Calculated properties

| Compound | Case | Theory | Remark | C 1s core-level binding energy relative to EF (calibrated against one experimental peak) [eV] |
|---|---|---|---|---|
| Ru(0001)-(2×2) with 0.25 ML of O in hcp sites | C atom (bonded to 2 H, C and I) of intact adsorbed EtI, coverage 0.99 per nm² | PBEsol ΔSCF on r2SCAN+rVV10 geometries | its lab check passed, but had no case like this | 284.50 |